| Crystal | Space group | Method | Result |
|---|---|---|---|
| TaNb6Ga | Pm-3 | DFT-r2SCAN | closest Nb–Nb contact distance 2.58 angstrom; closest Ta–Nb contact distance 2.91 angstrom; closest Nb–Ga contact distance 2.93 angstrom |
| RbTlGeSe2S | C2/m | r²SCAN+rVV10 | closest Ge–S contact distance 2.29 angstrom; closest Ge–Se contact distance 2.30 angstrom; closest Tl–Se contact distance 3.05 angstrom; closest Rb–Se contact distance 3.46 angstrom |
| silver neptunyl(V) selenite (AgNpO2(SeO3)) | P-1 | DFT-r2SCAN | closest Se–O contact distance 1.68 angstrom; closest Np–O contact distance 1.85 angstrom; closest Ag–O contact distance 2.32 angstrom |
| Rb2Au2Se3 | C2/c | r²SCAN+rVV10 | closest Au–Se contact distance 2.42 angstrom; closest Rb–Se contact distance 3.47 angstrom |
| AgZrF6 | P-1 | DFT-r2SCAN | closest Zr–F contact distance 1.98 angstrom; closest Ag–F contact distance 2.11 angstrom |
| BaTa2As2 | I4/mmm | DFT-r2SCAN | closest Ta–As contact distance 2.66 angstrom; closest Ba–As contact distance 3.40 angstrom |
| Pb2SnAs2S6 | P-3 | r²SCAN+rVV10 | closest As–S contact distance 2.26 angstrom; closest Sn–S contact distance 2.87 angstrom; closest Pb–S contact distance 3.00 angstrom |
| RbAuUSeS2 | Cmcm | r²SCAN+rVV10 | closest Au–S contact distance 2.41 angstrom; closest Au–Se contact distance 2.73 angstrom; closest U–S contact distance 2.75 angstrom; closest Rb–Se contact distance 3.37 angstrom |
| CsSrFe2Br8 | P-1 | r²SCAN+U+rVV10 | closest Fe–Br contact distance 2.32 angstrom; closest Sr–Br contact distance 2.94 angstrom; closest Cs–Br contact distance 3.58 angstrom |
| BaPbO2 | P2_1/c | DFT-r2SCAN | closest Pb–O contact distance 2.22 angstrom; closest Ba–O contact distance 2.71 angstrom |
| CeRh3 | Pm-3m | DFT-r2SCAN | closest Ce–Rh contact distance 2.85 angstrom |
| MgCo2RuC | P4/mmm | DFT-r2SCAN | closest Co–C contact distance 1.91 angstrom; closest Ru–C contact distance 2.00 angstrom; closest Mg–Ru contact distance 2.70 angstrom |
| Li2Mn3O7 | P-1 | r²SCAN+U | closest Mn–O contact distance 1.82 angstrom; closest Li–O contact distance 1.93 angstrom |
| Ti4MoFe3 | P4/mmm | DFT-r2SCAN | closest Ti–Fe contact distance 2.56 angstrom; closest Ti–Mo contact distance 2.70 angstrom |
| Cs3PbCd2F9 | P-3m1 | DFT-r2SCAN | closest Cd–F contact distance 2.22 angstrom; closest Pb–F contact distance 2.42 angstrom; closest Cs–F contact distance 3.22 angstrom |
| KScSe2 | R-3m | r²SCAN+rVV10 | closest Sc–Se contact distance 2.73 angstrom; closest K–Se contact distance 3.23 angstrom |
| Rb4PuO5 | I4/m | r²SCAN+U | closest Pu–O contact distance 2.02 angstrom; closest Rb–O contact distance 2.79 angstrom |
| Rb3AlCl6 | P2_1/c | r²SCAN+rVV10 | closest Al–Cl contact distance 2.33 angstrom; closest Rb–Cl contact distance 3.11 angstrom |
| Na2CeMgSe4 | P2/m | r²SCAN+rVV10 | closest Mg–Se contact distance 2.79 angstrom; closest Ce–Se contact distance 2.81 angstrom; closest Na–Se contact distance 2.97 angstrom |
| In2SnSe | I-42d | r²SCAN+rVV10 | closest In–Se contact distance 2.76 angstrom; closest In–Sn contact distance 2.78 angstrom |
| Cs2NaBi | Cmcm | r²SCAN+rVV10 | closest Na–Bi contact distance 3.07 angstrom; closest Cs–Cs contact distance 3.95 angstrom |
| IrAsP | P21 | DFT-r2SCAN | closest Ir–P contact distance 2.32 angstrom; closest As–P contact distance 2.35 angstrom |
| FeRu6Al5 | Immm | DFT-r2SCAN | closest Fe–Ru contact distance 2.55 angstrom; closest Ru–Al contact distance 2.56 angstrom |
| CuSb | P6_3/mmc | DFT-r2SCAN | closest Cu–Cu contact distance 2.55 angstrom; closest Cu–Sb contact distance 2.73 angstrom |
| RbCuNpSe3 | Cmcm | r²SCAN+rVV10 | closest Cu–Se contact distance 2.42 angstrom; closest Np–Se contact distance 2.81 angstrom; closest Rb–Se contact distance 3.41 angstrom |
| CsMnScSe3 | Cmcm | r²SCAN+rVV10 | closest Mn–Se contact distance 2.46 angstrom; closest Sc–Se contact distance 2.75 angstrom; closest Cs–Se contact distance 3.59 angstrom |
| C7H8O2S | P-1 | r²SCAN+rVV10 | closest C–H contact distance 1.08 angstrom; closest C–O contact distance 1.23 angstrom; closest C–C contact distance 1.37 angstrom; closest C–S contact distance 1.70 angstrom |
| C2Br2F4 | P2_1/c | r²SCAN+rVV10 | closest C–F contact distance 1.34 angstrom; closest C–Br contact distance 1.94 angstrom |
| Ra2NH | P-3m1 | r²SCAN+rVV10 | closest Ra–N contact distance 2.81 angstrom; closest Ra–H contact distance 3.02 angstrom |
| InTa2S6 | P-3m1 | DFT-r2SCAN | closest Ta–S contact distance 2.41 angstrom; closest In–S contact distance 2.63 angstrom |
| Rb2Ni2PtSe4 | Fmmm | r²SCAN+rVV10 | closest Ni–Se contact distance 2.33 angstrom; closest Pt–Se contact distance 2.46 angstrom; closest Rb–Se contact distance 3.60 angstrom |
| GdYO2S | P3m1 | DFT-r2SCAN | closest Y–O contact distance 2.28 angstrom; closest Gd–O contact distance 2.29 angstrom; closest Y–S contact distance 2.88 angstrom |